Calculated properties

## an N dangling bond (backed by two Si and one Ga) near the interface of Si3N4 on the polar faces of Al0.25Ga0.75N, 1.4 Å into the amorphous Si3N4 from interface 1, the metal face, (0001), of Al0.25Ga0.75N against Si3N4
HISS results
remark: one site in one model; shallow levels aren't counted; the carrier is trapped on other atoms nearby
q(EF = E_VBM), Al0.25Ga0.75N: 1 e
charge state with the lowest formation energy for EF at the CBM of Al0.25Ga0.75N: -1 e